Within r²SCAN, Cu₇Ag in #123 is found to have a NN Cu–Cu separation of 2.50 angstrom and a NN Ag–Ag separation of 2.64 angstrom. Within r²SCAN, SrPd6SiAs3 in P-6m2 is found to have a nearest-neighbour Pd–As distance of 2.51 angstrom, a nearest-neighbour Pd–Si distance of 2.53 angstrom and a nearest-neighbour Sr–As distance of 3.11 angstrom. Within r²SCAN, NaSrYH₆ in #143 is found to have a nearest-neighbour Y–H distance of 2.21 angstrom, a nearest-neighbour Na–H distance of 2.34 angstrom and a nearest-neighbour Sr–H distance of 2.47 angstrom. N₂SeS₂O₂ in #15 was studied in r2SCAN+rVV10, where its nearest-neighbour S–O distance equals 1.47 angstrom, its nearest-neighbour N–S distance equals 1.53 angstrom and its nearest-neighbour N–Se distance equals 1.82 angstrom. Within r²SCAN, NbPt in #51 is found to have a NN Nb–Nb separation of 2.78 angstrom and a NN Pt–Pt separation of 2.78 angstrom. Ca2AlVO5 in Cm was studied in r2SCAN+U, where its nearest-neighbour Al–O distance equals 1.74 angstrom, its nearest-neighbour V–O distance equals 1.94 angstrom and its nearest-neighbour Ca–O distance equals 2.29 angstrom. Ac₅O₄(TeO₃)₂I₃ in #12 was studied in r²SCAN, where its nearest-neighbour Te–O distance equals 1.86 angstrom, its nearest-neighbour Ac–O distance equals 2.45 angstrom and its nearest-neighbour Ac–I distance equals 3.54 angstrom. Within r²SCAN, Zr₆RuIn in #148 is found to have a nearest-neighbour Zr–Ru distance of 2.71 angstrom and a nearest-neighbour Zr–In distance of 3.16 angstrom. Y₃AsTe₂ in #71 was studied in r2SCAN+rVV10, where its nearest-neighbour Y–As distance equals 2.82 angstrom and its nearest-neighbour Y–Te distance equals 3.03 angstrom. Ca2Ir3O9 in Im-3 was studied in r²SCAN, where its nearest-neighbour Ir–O distance equals 1.94 angstrom and its nearest-neighbour Ca–O distance equals 2.43 angstrom. Within r²SCAN, KAmO₄ in #15 is found to have a nearest-neighbour Am–O distance of 1.78 angstrom and a nearest-neighbour K–O distance of 2.70 angstrom. Sr₂AuGa₃Ge₄ in #115 was studied in r²SCAN, where its nearest-neighbour Ga–Ge distance equals 2.51 angstrom, its nearest-neighbour Au–Ge distance equals 2.66 angstrom and its nearest-neighbour Sr–Au distance equals 3.39 angstrom. Mg₂NiPt in #65 was studied in r²SCAN, where its nearest-neighbour Mg–Ni distance equals 2.68 angstrom and its nearest-neighbour Mg–Pt distance equals 2.68 angstrom. Within r2SCAN+rVV10, Pt(NH₃)₂(OH)₂Cl₂ in #11 is found to have a nearest-neighbour H–O distance of 0.97 angstrom, a nearest-neighbour N–H distance of 1.02 angstrom, a nearest-neighbour Pt–O distance of 1.99 angstrom and a nearest-neighbour H–Cl distance of 2.25 angstrom. PdPt₃Si₂ in #26 was studied in r²SCAN, where its nearest-neighbour Pt–Si distance equals 2.33 angstrom and its nearest-neighbour Pd–Si distance equals 2.46 angstrom. Zr₃S₄ in #2 was studied in r²SCAN, where its nearest-neighbour Zr–S distance equals 2.50 angstrom. Within r²SCAN, La₃Ni₆Sb₅ in #59 is found to have a NN Ni–Ni separation of 2.50 angstrom, a nearest-neighbour Ni–Sb distance of 2.52 angstrom and a nearest-neighbour La–Ni distance of 3.24 angstrom. Sc2NiPtC in P4/mmm was studied in r²SCAN, where its nearest-neighbour Ni–C distance equals 1.79 angstrom, its nearest-neighbour Sc–C distance equals 2.28 angstrom and its nearest-neighbour Sc–Pt distance equals 2.90 angstrom. Within r²SCAN, Y₃RhSn₃ in #12 is found to have a nearest-neighbour Rh–Sn distance of 2.63 angstrom, a NN Sn–Sn separation of 2.96 angstrom, a nearest-neighbour Y–Sn distance of 3.04 angstrom and a nearest-neighbour Y–Rh distance of 3.13 angstrom. Within r²SCAN, Ba₃InNb₂O₉ in #164 is found to have a nearest-neighbour Nb–O distance of 1.99 angstrom, a nearest-neighbour In–O distance of 2.16 angstrom and a nearest-neighbour Ba–O distance of 2.91 angstrom. Li₂BiSbSe₄ in #10 was studied in r²SCAN, where its nearest-neighbour Li–Se distance equals 2.81 angstrom, its nearest-neighbour Sb–Se distance equals 2.89 angstrom and its nearest-neighbour Bi–Se distance equals 2.94 angstrom. V₂MoRh in #63 was studied in r²SCAN, where its nearest-neighbour V–Mo distance equals 2.58 angstrom and its nearest-neighbour V–Rh distance equals 2.59 angstrom. Within r²SCAN, CoRhSb2 in P-3m1 is found to have a nearest-neighbour Co–Sb distance of 2.59 angstrom and a nearest-neighbour Rh–Sb distance of 2.68 angstrom. Hf₂TcRu in #225 was studied in r²SCAN, where its nearest-neighbour Hf–Ru distance equals 2.80 angstrom and its nearest-neighbour Hf–Tc distance equals 2.80 angstrom. K₃CeDy₃S₈ in #166 was studied in r2SCAN+rVV10, where its nearest-neighbour Ce–S distance equals 2.73 angstrom, its nearest-neighbour Dy–S distance equals 2.74 angstrom and its nearest-neighbour K–S distance equals 3.18 angstrom. Within r²SCAN, Ti₂GaSi in #38 is found to have a nearest-neighbour Ga–Si distance of 2.45 angstrom, a nearest-neighbour Ti–Ga distance of 2.59 angstrom and a nearest-neighbour Ti–Si distance of 2.59 angstrom. SrIr₆SiAs₃ in #187 was studied in r²SCAN, where its nearest-neighbour Ir–Si distance equals 2.45 angstrom, its nearest-neighbour Ir–As distance equals 2.46 angstrom and its nearest-neighbour Sr–As distance equals 3.06 angstrom. Within r²SCAN, LaAg3Ga in Cmcm is found to have a nearest-neighbour Ag–Ga distance of 2.58 angstrom and a nearest-neighbour La–Ag distance of 3.23 angstrom. Within r²SCAN, ordered Zr₀.₂₅Ti₀.₇₅ in #63 is found to have a NN Ti–Ti separation of 2.94 angstrom and a nearest-neighbour Zr–Ti distance of 2.94 angstrom. Within r²SCAN, RbK2Zn2F7 in I4/mmm is found to have a nearest-neighbour Zn–F distance of 2.00 angstrom, a nearest-neighbour K–F distance of 2.61 angstrom and a nearest-neighbour Rb–F distance of 2.88 angstrom. Within r²SCAN, Y₂Zr₂O₇ in #12 is found to have a nearest-neighbour Zr–O distance of 1.95 angstrom and a nearest-neighbour Y–O distance of 2.20 angstrom. Ag4CuPd3O8 in C2/m was studied in r²SCAN, where its nearest-neighbour Cu–O distance equals 1.89 angstrom, its nearest-neighbour Pd–O distance equals 1.98 angstrom and its nearest-neighbour Ag–O distance equals 2.00 angstrom.